We ran GGA-PBEsol on SrCd4S5 (R-3m) (under 6 GPa) and found that its m_e* is 0.26 m₀.